Task: estimate the r2SCAN result for near-interfacial H_i defect in an a-Al2O3/a-SiO2 stack (within amorphous SiO2, 3.6 Å off interface 1, attached to 1 O in charge state q = +1, to 1 Si in charge state q = -1) (remark: one site in one model; its depth differs with its charge; the same calculation in HSE06 missed its lab check).
Answer: thermodynamic transition level ε(+1/-1) relative to the valence band maximum of amorphous Al2O3 2.97 eV